We ran RPBE ΔSCF on r2SCAN+rVV10 geometries on a surface Co atom (bonded to 9 Co, and to Si and Br of the adsorbate; 0.2 Å above the adsorbate-free surface's top heavy atom) beside reacted SiBr4 (split into BrSi (on Co) and 3 × Br (on Co)) on uncovered (0001) face of cobalt (areal coverage of 1.19 per square nanometer) (remark: its lab check passed, but had no case like this; other products may be lower; about the mean of a spin-split line) and found that its cobalt 2p3/2 core-electron binding energy shift (ΔCEBE) from the same level in the substrate is -0.23 eV.